amorphous indium-zinc oxide (2:1 In:Zn), O atom (bonded to 4 In; 2.81 Å from the defect) at interstitial H (charge -1; as H on metal; nearest metals Zn at 1.7 Å, In at 2.0 Å, Zn at 2.7 Å, In at 2.8 Å and In at 3.2 Å) | HSE06 on r2SCAN geometries (remark: such values missed their lab check; a learned potential made the glass; usually not the lowest form at this charge) | quadrupole coupling C_Q of ¹⁷O -2.45 MHz
amorphous indium-gallium oxide (1:5 In:Ga), O atom (bonded to 3 Ga; 2.77 Å from the defect) at an O vacancy (charge +2; the missing O was bonded to 3 Ga; nearest metals Ga at 2.0 Å, Ga at 2.1 Å, Ga at 2.5 Å, In at 3.0 Å and Ga at 3.3 Å) | LAK on r2SCAN geometries (remark: such values missed their lab check; a learned potential made the glass) | quadrupole coupling C_Q of ¹⁷O 5.61 MHz
amorphous multicomponent oxide with In, Ga and Zn cations in a mole ratio of 2:1:2, O atom (bonded to 1 In, 1 Ga and 1 Zn; 3.11 Å from the defect) at interstitial H (charge -1; as H on metal; nearest metals Zn at 1.6 Å, Zn at 1.7 Å, Ga at 2.8 Å, Zn at 3.3 Å and Ga at 3.3 Å) | LAK on r2SCAN geometries (remark: such values missed their lab check; a learned potential made the glass; usually not the lowest form at this charge) | quadrupole coupling C_Q of ¹⁷O 5.27 MHz
amorphous multicomponent oxide with In, Ga and Zn cations in a mole ratio of 4:2:3, O atom (bonded to 1 In and 2 Ga; 2.51 Å from the defect) at an O vacancy holding two H (charge 0; as two H on metals; the missing O was bonded to 3 In; nearest metals In at 2.0 Å, In at 2.2 Å, In at 2.3 Å, Ga at 3.0 Å and Zn at 3.1 Å) | HSE06 on r2SCAN geometries (remark: such values missed their lab check; a learned potential made the glass) | quadrupole coupling C_Q of ¹⁷O 4.37 MHz
a-InGaZnO4 (cooling rate 3 K/ps), O atom (bonded to 1 In, 1 Ga and 1 Zn; 3.38 Å from the defect) at interstitial H (charge +1; as a hydroxyl; nearest metals Zn at 2.5 Å, Zn at 2.6 Å, In at 2.7 Å, Zn at 2.9 Å and Zn at 3.0 Å) | LAK on r2SCAN geometries (remark: such values missed their lab check; a learned potential made the glass) | quadrupole coupling C_Q of ¹⁷O 3.16 MHz
amorphous multicomponent oxide with In, Ga and Zn cations in a mole ratio of 4:1:1, O atom (bonded to 4 In at 2.16 to 2.28 Å), defect-free, quenched sample 2 | LAK on r2SCAN geometries (remark: such values missed their lab check; a learned potential made the glass) | quadrupole coupling C_Q of ¹⁷O 2.58 MHz
amorphous multicomponent oxide with In, Ga and Zn cations in a mole ratio of 1:1:2, O atom (bonded to 1 In, 1 Ga and 2 Zn at 1.92 to 2.19 Å), defect-free, quenched sample 1 | HSE06 on r2SCAN geometries (remark: such values missed their lab check; a learned potential made the glass) | quadrupole coupling C_Q of ¹⁷O 2.50 MHz
amorphous multicomponent oxide with In, Ga and Zn cations in a mole ratio of 5:1:6, O atom (bonded to 1 Ga and 2 Zn; 1.63 Å from the defect) at interstitial H (charge -1; as a hydroxyl; nearest metals Zn at 2.3 Å, Zn at 2.3 Å, Zn at 2.5 Å, In at 2.6 Å and Ga at 2.7 Å) | LAK on r2SCAN geometries (remark: such values missed their lab check; a learned potential made the glass; it may ionize in a larger cell; metals trap two of the electrons, and in HSE06 such forms are almost never as stable as charge +1; includes a lasting rearrangement of the glass) | quadrupole coupling C_Q of ¹⁷O 2.60 MHz
amorphous gallium-zinc oxide (1:1 Ga:Zn), O atom (bonded to 2 Ga and 2 Zn; 2.79 Å from the defect) at an O vacancy holding one H (charge -1; as H on metal; the missing O was bonded to 3 Ga; nearest metals Ga at 1.8 Å, Ga at 1.9 Å, Ga at 2.3 Å, Zn at 3.1 Å and Zn at 3.2 Å) | LAK on r2SCAN geometries (remark: such values missed their lab check; a learned potential made the glass; metals trap two of the electrons, and in HSE06 such forms are almost never as stable as charge +1) | quadrupole coupling C_Q of ¹⁷O -2.35 MHz
amorphous indium-gallium oxide (3:1 In:Ga), O atom (bonded to 4 In at 2.12 to 2.40 Å), defect-free, quenched sample 4 | LAK on r2SCAN geometries (remark: such values missed their lab check; a learned potential made the glass) | quadrupole coupling C_Q of ¹⁷O -2.70 MHz
amorphous indium-zinc oxide (1:3 In:Zn), O atom (bonded to 1 In and 3 Zn; 3.35 Å from the defect) at interstitial H (charge -1; as a hydroxyl; nearest metals Zn at 2.3 Å, Zn at 2.3 Å, Zn at 2.4 Å, Zn at 2.5 Å and Zn at 2.7 Å) | HSE06 on r2SCAN geometries (remark: such values missed their lab check; a learned potential made the glass; it may ionize in a larger cell; metals trap two of the electrons, and in HSE06 such forms are almost never as stable as charge +1; includes a lasting rearrangement of the glass) | quadrupole coupling C_Q of ¹⁷O 2.11 MHz
amorphous In-Ga-Zn oxide (In:Ga:Zn = 1:2:1), O atom (bonded to 2 Ga and 1 Zn at 1.82 to 2.02 Å), defect-free, quenched sample 3 | HSE06 on r2SCAN geometries (remark: such values missed their lab check; a learned potential made the glass) | quadrupole coupling C_Q of ¹⁷O 5.05 MHz
amorphous-phase In2O3, O atom (bonded to 4 In; 3.26 Å from the defect) (the higher in coupling of 2 such) at an O vacancy (charge +2; the missing O was bonded to 4 In; nearest metals In at 2.2 Å, In at 2.5 Å, In at 2.9 Å, In at 3.0 Å and In at 3.6 Å) | r²SCAN (remark: such values missed their lab check; a learned potential made the glass) | quadrupole coupling C_Q of ¹⁷O 3.16 MHz | field-gradient asymmetry η 0.84
amorphous multicomponent oxide with In, Ga and Zn cations in a mole ratio of 1:3:6, O atom (bonded to 1 Ga and 3 Zn; 3.13 Å from the defect) at an O vacancy holding one H (charge -1; as H on metal; the missing O was bonded to 1 Ga and 3 Zn; nearest metals Ga at 1.8 Å, Zn at 1.9 Å, Zn at 2.2 Å, Zn at 2.6 Å and Zn at 3.3 Å) | LAK on r2SCAN geometries (remark: such values missed their lab check; a learned potential made the glass; metals trap two of the electrons, and in HSE06 such forms are almost never as stable as charge +1) | quadrupole coupling C_Q of ¹⁷O 3.43 MHz
amorphous indium-gallium oxide (1:1 In:Ga), O atom (bonded to 2 In and 1 Ga at 1.84 to 2.18 Å) (the lower in coupling of 2 such), defect-free, quenched sample 3 | r²SCAN (remark: such values missed their lab check; a learned potential made the glass) | quadrupole coupling C_Q of ¹⁷O 4.60 MHz | field-gradient asymmetry η 0.55
amorphous multicomponent oxide with In, Ga and Zn cations in a mole ratio of 3:1:2, O atom (bonded to 3 In and 1 Ga; 3.38 Å from the defect) at an O vacancy holding one H (charge -1; as H on metal; the missing O was bonded to 2 In, 1 Ga and 1 Zn; nearest metals Zn at 1.9 Å, Ga at 2.0 Å, In at 2.1 Å, In at 2.4 Å and Ga at 3.4 Å) | HSE06 on r2SCAN geometries (remark: such values missed their lab check; a learned potential made the glass; it may ionize in a larger cell; metals trap two of the electrons, and in HSE06 such forms are almost never as stable as charge +1) | quadrupole coupling C_Q of ¹⁷O -3.00 MHz